NH2/NH-terminated amorphous Si3N4 (4.3 NH2/nm², 4.3 NH/nm²), reaction N-H* + Ru(EtCp)2 → N-Ru(EtCp)* + EtCpH (Ru(EtCp)2 = bis(ethylcyclopentadienyl)ruthenium) at a full inhibitor layer of (3-aminopropyl)triethoxysilane (bound by APTES → SiC9H22NO3* + H*; 1.7 per nm²), less one molecule per cell,, supercell area 1.16 nm², p_gas = 10 Pa by transition-state theory on ωB97M-V//r2SCAN+rVV10 (remark: not checked against measurements; its edge-sharing tetrahedra may be unusually reactive; one patch of a glass that a learned potential made; the separated products may be too high; the slab has a lower form; with estimated vibrations) => Arrhenius activation energy of desorption of the gaseous product (250 °C) 0.83 eV, log10 of the rate constant of desorption of the gaseous product in s⁻¹ (250 °C) 10.4
bare Mo(110) slab, H2 adsorbed on a full inhibitor layer of N,N-dimethylaniline (bound by PhNMe2 → C8H10N* + ½ H2; 2.0 per nm²), surface cell area 1.54 nm² by transition-state theory on optB88-vdW//r2SCAN+rVV10 (remark: r2SCAN+rVV10 missed its lab check on layers' densities and losses) => log10 of the rate constant of molecular desorption in s⁻¹ (150 °C) 12.2, log10 of the rate constant of molecular desorption in s⁻¹ (250 °C) 12.3, log10 of the rate constant of molecular desorption in s⁻¹ (350 °C) 12.2, log10 of the rate constant of molecular desorption in s⁻¹ (450 °C) 12.2